DFT results

With RPBE, we obtain for S diffusion along the Σ7(321)[-111] STGB in fcc Ir (remark: the same calculation in r2SCAN missed its lab check) an activation energy including any defect formation (along [-111]) of 2.07 eV, an activation energy including any defect formation (along [1-45]) of 2.36 eV, an activation energy in the easiest direction minus the bulk's of -0.55 eV and an activation energy in the easiest direction minus the bulk's, plus the segregation energy of -2.37 eV.
With r2SCAN+rVV10, we obtain for a neutral Al atom on Ge's site in clean Ge(001)-2×1, strained by −3.0% in its plane (1.20 nm² cell) a mean length of the Al atom's bonds to the host (in the sixth atomic layer) of 2.42 Å and a mean length of the Al atom's bonds to the host (in the ninth atomic layer) of 2.42 Å.
With RPBE, we obtain for isolated In(ads) at step B (triangular microfacet) of Al(111) (remark: the same calculation in r2SCAN+rVV10 missed its lab check on metal adatoms) an adsorption energy at the step's foot, from the free atom (negative if bound) of -2.192 eV.
Calculations on the reaction Ge-H* + InMe3 → Ge-InMe2* + CH4 (ligand exchange on a hydrogen-ended surface) on Ge(111) whose outermost Ge atoms each hold one H (surface cell area 1.25 nm²) with rev-vdW-DF2//r2SCAN+rVV10 (remark: not checked against measurements) yield an activation barrier (from the adsorbed state) of 0.85 eV, a transition-state energy (relative to the separated reactants) of 0.45 eV, a reverse barrier (from the adsorbed products) of 2.02 eV and an overall barrier (largest rise from any state to a later one, desorption included) of 0.85 eV.
Calculations on the band of the antisymmetric Si-Cl stretch of Cl bonded to Si (one mode per cell) at the reacting site after the step SiCl4 → SiCl3* + Cl* on HfO2(-111) (monoclinic, clean surface) (1.3 nm² supercell) with GGA-PBEsol (remark: such values missed their lab check in r2SCAN+rVV10; the product may have lower forms) yield a harmonic wavenumber of 609 cm-1.
Calculations on N on O's site near the interface of amorphous SiO2 on amorphous InGaZnO4 (1.3 Å into the amorphous InGaZnO4 from interface 1, at a site bonded to 1 Ga + 2 In, Fermi level at the VBM of amorphous InGaZnO4, against N2 molecules and O2 molecules) with r²SCAN (remark: one site in one model; includes a wider rearrangement of the stack; not converged with the cell's size; not checked against measurements) yield a formation energy (charge +3) of 2.31 eV and a formation energy (charge +2) of 3.17 eV.
With LAK on r2SCAN geometries, we obtain for an O atom (bonded to 4 Zn at 1.89 to 1.98 Å) in amorphous In-Zn mixed oxide with a molar In-to-Zn ratio of 1:5 (melt-quench model no. 3, without defects) (remark: such values missed their lab check; a learned potential made the glass) a quadrupole coupling C_Q of ¹⁷O of -1.18 MHz.
With rev-vdW-DF2, we obtain for subsurface S_i beneath Al/Rh-terminated RhAl(110) (1.3 S atoms/nm², lowest-energy site 2.15–4.3 Å below the surface) (remark: metastable, as a structure with a displaced host atom lies lower) a largest displacement of a host atom of 0.86 Å and a strain energy of the host lattice of 3.96 eV.
With rev-vdW-DF2//r2SCAN+rVV10, we obtain for the ligand transfer F* + Al(C2H5)3 → C2H5* + AlF(C2H5)2, which hands C2H5 to a top Al atom (originally bonded to 4 F and 2 O) on amorphous-state AlOF (surface unit cell of 1.39 nm²) (remark: not checked against measurements; one site of one small amorphous model; the starting site has a lower form) an adsorption energy before reaction (negative if bound) of -1.08 eV, a reaction energy (from the separated reactants to the separated products) of 0.23 eV, a reaction energy (from the separated reactants to the adsorbed products, before desorption) of -1.14 eV and a desorption energy of the gaseous product of 1.37 eV.
With PBEsol on r2SCAN geometries, we obtain for Au diffusing by the vacancy mechanism in hexagonal Pd2Si (P-62m) (replacing palladium, with a palladium-site vacancy as its partner) (remark: the same calculation in r2SCAN missed its lab check) an activation energy of diffusion at a fixed vacancy concentration of 1.08 eV.
With HSE06 band edges on the r2SCAN+rVV10 line-up, we obtain for ferroelectric orthorhombic (Pca2_1) Hf0.5Zr0.5O2(111) sandwiched between short-circuited Ir(111) electrodes (6 cation planes thick, ordered alloy, fcc Ir strained to fit the film, abrupt single-domain model, polarization counted from cubic fluorite, with 1/2 H added for each outermost cation at its top interface, polarized away from the top interface) (remark: this method missed its lab check) an electron barrier (interface that the polarization points away from) of 2.63 eV, an electron barrier (interface that the polarization points toward) of 2.71 eV, a hole barrier (interface that the polarization points away from) of 3.10 eV and a hole barrier (interface that the polarization points toward) of 3.02 eV.
Calculations on diffusion of the interstitial C along the coincidence interface of Si-terminated CoSi2(111) with Si-terminated 3C-SiC(111) (matched at 9:13 surface cells, rotated by 13.9°, SiC strained by 1.5% and 1.5%) with GGA-PBEsol (remark: the same calculation in r2SCAN missed its lab check; an idealized interface; the defect's lowest form includes an antisite, and might come apart; some host atoms leave their sites in the lowest form) yield a segregation energy from the same defect in bulk CoSi2 (negative if bound) of -1.68 eV.
Calculations on a C atom (bonded to 3 H and C; one of 2 alike) of intact adsorbed acetylacetone (enol) on clean Ta(110) (θ = 0.81 nm⁻²) with RPBE ΔSCF on r2SCAN+rVV10 geometries (remark: its lab check passed, but had no case like this) yield a core-level C 1s binding energy (from the Fermi level, calibrated to one measured line) of 285.00 eV.
Calculations on a surface Cu atom (bonded to 9 Cu, and to In of the adsorbate; 0.1 Å below the adsorbate-free surface's top heavy atom; one of 3 alike) beside intact adsorbed InCl3 on bare Cu(111) (coverage 1.14 per nm²) with r2SCAN ΔSCF on r2SCAN+rVV10 geometries (remark: its lab check passed, but had no case like this; at best metastable, as a reacted form is lower) yield a core-level Cu 2p3/2 binding energy (from the Fermi level, calibrated to one measured line) of 932.84 eV, a core-level Cu 2p3/2 binding-energy shift (relative to the substrate's own line) of 0.04 eV, an initial-state part of the Cu 2p3/2 shift (relative to the substrate's own line) of -0.06 eV and a final-state (screening) part of the Cu 2p3/2 shift (relative to the substrate's own line) of 0.10 eV.
Calculations on an adatom of Hf on free-standing monolayer 1T-HfS2 with HSE (remark: the spin is unsure; such sites, shapes and spins missed their lab check) yield a net spin moment (charge +2) of 2 μB and a net spin moment (charge +1) of 3 μB.
Calculations on an O atom (neighbours Ga at 1.85 Å (which has 5 O), Zn at 2.15 Å (4 O), In at 2.23 Å (6 O), In at 2.25 Å (5 O); 2.44 Å from the defect) at an O vacancy (charge +2; the missing O was bonded to 2 In and 1 Ga; nearest metals Ga at 2.3 Å, In at 2.5 Å, Zn at 2.6 Å, In at 2.9 Å and Zn at 3.2 Å) in a-InGaZnO4 (cooling rate 3 K/ps) (broadening of 1 eV, energy axis shifted so the ZnO peak matches experiment) with r2SCAN with a full core hole (remark: not checked against measurements; a learned potential made the glass; includes a lasting rearrangement of the glass) yield a peak cross-section of the O K-edge absorption (1st of 3 peaks) of 1.26 Mb, a peak cross-section of the O K-edge absorption (2nd of 3 peaks) of 0.57 Mb and a peak cross-section of the O K-edge absorption (3rd of 3 peaks) of 0.44 Mb.
Calculations on the Al vacancy neighboring a substitutional N impurity at the O site in theta-Al2O3 (charge -2, spin 1, on the Al site with 4 O at a mean 1.77 Å and the O site with 3 Al at a mean 1.83 Å, about Cs symmetry, nucleus: N with 2 Al at 1.93 Å, part of the defect and with the most spin) with HSE yield an isotropic ¹⁴N hyperfine coupling a of 26.6 MHz, an axial ¹⁴N hyperfine coupling b (A∥ = a + 2b) of -21.3 MHz, a quadrupole coupling eQVzz/h of ¹⁴N of -6.38 MHz, a field-gradient asymmetry η of 0.06, a net spin on the atom (in its Voronoi cell) of 1.755 electrons and a net s spin on the atom (in its PAW sphere) of 0.042 electrons.
With RPBE//rev-vdW-DF2, we obtain for SiH2Cl2 on Si-terminated NbSi2(10-12) with 9.1 Cl atoms per nm² preadsorbed (1.53 nm² surface supercell) (remark: the same calculation in rev-vdW-DF2 missed its lab check on clean surfaces; the surface itself rearranges; the layer rearranges into a lower form than its reference; an adsorbed state may be short-lived; it may split as it lands; the layer has a lower arrangement that the search missed; the search may have missed a lower arrangement of the layer; may include a further rebuilding of the surface; it binds differently on the clean surface) a change in adsorption energy from the clean surface (positive if weaker) of 0.21 eV.
Calculations on near-interface oxygen vacancy in a-Hf0.5Zr0.5O2/a-SiO2 (5.4 Å into the amorphous SiO2 from interface 1, total charge 0, reaction: Si-Si + H2 → Si-H + H-Si) with r2SCAN + harmonic transition-state theory (remark: one path at one site in one model; only H's modes are counted; no tunnelling; not checked against measurements) yield a kinetic isotope effect on the forward rate, hydrogen over deuterium (at 125 °C) of 1.4 and a kinetic isotope effect on the forward rate, hydrogen over deuterium (at 400 °C) of 1.7.
Calculations on a Ga atom (with a share of the trapped electrons; neighbours O at 1.89, 1.91 and 1.93 Å; nearest metal Ga at 2.58 Å; 1.56 Å from the defect) at an O vacancy holding one H (charge -1; as H on metal; the missing O was bonded to 1 In and 2 Ga; nearest metals Ga at 1.6 Å, Ga at 1.6 Å, In at 2.3 Å, In at 3.4 Å and Ga at 3.6 Å) in amorphous In-Ga mixed oxide with a molar In-to-Ga ratio of 1:1 with r²SCAN (remark: such values missed their lab check; a learned potential made the glass; metals trap two of the electrons, and in HSE06 such forms are almost never as stable as charge +1) yield a quadrupole coupling C_Q of ⁷¹Ga of 25.2 MHz and a field-gradient asymmetry η of 0.57.
With ωB97M-V/SMD//B3LYP-D4, we obtain for the aqueous cleavage of the B-O bond of B(OH)F-OSi(OH)3 (a cluster model of borosilicate glass) by F⁻ with NH4⁺ (associative mechanism, 3 additional explicit waters, preformed etchant complex at 1 mol/L) (remark: this method missed its lab check; rough, as its top isn't a saddle) a Gibbs energy barrier at 25 °C (largest rise from the reactants or any minimum reached first) of 80.1 kJ/mol and a log10 of the Eyring rate per bond in s⁻¹ (25 °C, 1 mol/L of preassociated etchant) of -1.2.
With optB88-vdW on rev-vdW-DF2 geometries, we obtain for an ordered monolayer of the carboxylic acid C9H18O2 (R-COOH → RCOO* + ½ H2, R = octyl) on pristine ZrN(100) (remark: this kind of calculation missed its lab check) a packing density with the lowest energy per molecule (out of 3.18, 3.82 and 4.77) of 4.77 molecules/nm².
With PBE0-D3(BJ)//ωB97X-D3(BJ), we obtain for the gas-phase dissociative ionization e⁻ + SeCl(NHtBu) → SeCl + NHtBu⁺ (rearranged) + 2 e⁻ (remark: not checked against measurements) a thermochemical threshold energy at 0 K of 7.46 eV.
Calculations on a substitutional Mn impurity at the Sn site in rutile SnO2 (charge +1, spin 2, about C2v symmetry, nucleus: Mn with 6 O at 1.85 to 2.05 Å, part of the defect and with the most spin) with DD-PBE0 on HSE06 geometries (remark: not checked against measurements) yield a quadrupole coupling eQVzz/h of ⁵⁵Mn of 15.0 MHz.